DFT results

Ta4N5 [I4/m] was studied in LDA, where its average DOS within approximately ±0.4 eV of the Fermi level equals 0.196 states/eV per atom. Within HSE06, a neutral V_Sb center (5-fold site) in AgPd4La2Sb3 [P-4m2] (periodic cell with 30 atoms) is found to have an average DOS within approximately ±0.4 eV of the Fermi level of 0.347 states/eV per atom. P substituting for N in Mn2PdN [C2/m] (1 in 8) was studied in PBEsol, where its average DOS within approximately ±0.4 eV of the Fermi level equals 0.709 states/eV per atom, its spin polarisation near the Fermi level equals 1.49 %, its total spin magnetic moment of the cell equals 0.363 Bohr magnetons and its largest single-site spin moment (m_max) equals 2.634 Bohr magnetons. Within r2SCAN, a Se_O center in Sc4La2Ge3O2 [I4/mmm] (substitution level 1/6) is found to have an average DOS within approximately ±0.4 eV of the Fermi level of 0.586 states/eV per atom.